Calculated properties

| formula | space group | theory | atomic volume [Å³ per atom] |
|---|---|---|---|
| NiF3 | Pm-3m, No. 221 | PBEsol+U | 12.5 |